First-principles data

At the PET-OMat-S (machine-learned potential) level, Cd2Zn4Ba5 (Amm2, #38) shows a polycrystalline shear wave velocity of 1.172 km/s and a Debye temperature derived from elastic moduli of 120.9 K.
According to PET-OMat-S (machine-learned potential), Y5LaP2As4 (C2/m, #12) has a polycrystalline shear wave velocity of 3.008 km/s and a Debye temperature derived from elastic moduli of 340.0 K.
According to PET-OMat-S (machine-learned potential), Ga4Al2PBi4Sb (P1, #1) has a polycrystalline shear wave velocity of 1.979 km/s and a Debye temperature derived from elastic moduli of 209.3 K.
According to SevenNet-0 (machine-learned potential), SrBa5SO5 (Cm, #8) has a polycrystalline shear wave velocity of 2.175 km/s and a Debye temperature derived from elastic moduli of 253.0 K.
At the PET-MAD-S 1.6 (machine-learned potential) level, Sn2CdZnCu4S8 (C2, #5) shows a polycrystalline shear wave velocity of 2.342 km/s and a Debye temperature derived from elastic moduli of 285.7 K.
At the DFT-PBEsol level, AuAg3S2 (Ibam, #72) (remark: doubtful: it relaxed to a cell whose proportions differ from the given one's by over 8%) shows a polycrystalline shear wave velocity of 1.061 km/s and a Debye temperature derived from elastic moduli of 135.9 K.
At the PET-OMat-S (machine-learned potential) level, Rh9Ta2Pu (P-3m1, #164) shows a polycrystalline shear wave velocity of 3.046 km/s and a Debye temperature derived from elastic moduli of 408.5 K.
At the PET-OMat-S (machine-learned potential) level, Ni8Si7Ge (R3, #146) shows a polycrystalline shear wave velocity of 2.414 km/s and a Debye temperature derived from elastic moduli of 358.7 K.
At the PET-OMAD-S (machine-learned potential) level, AgCu3Ge2S6 (P1, #1) shows a polycrystalline shear wave velocity of 2.354 km/s and a Debye temperature derived from elastic moduli of 296.6 K.
At the EAM (force field) level, MgNi3PdAg4 (Imm2) shows a polycrystalline shear wave velocity of 2.026 km/s and a Debye temperature derived from elastic moduli of 271.4 K.
At the MACE-MPA-0 (machine-learned potential) level, Ga4InSc3O12 (C2/m, #12) shows a polycrystalline shear wave velocity of 3.834 km/s and a Debye temperature derived from elastic moduli of 564.6 K.
At the DFT-PBEsol level, Ni5Fe4 (I4/mmm, #139) shows a polycrystalline shear wave velocity of 2.919 km/s and a Debye temperature derived from elastic moduli of 441.6 K.